| Compound | Space group | System | Theory | Remark | Energy relative to the rutile structure [meV/atom] |
|---|---|---|---|---|---|
| O2Sn | P6_222 | - | MACE-MPA-0 (machine-learned potential) | - | 388.3 |
| rutile GeO2 | P4_2/mnm | Pnnm starting model | GGA-PBE | doubtful: it includes the strain energy of another functional's geometry | -0.08 |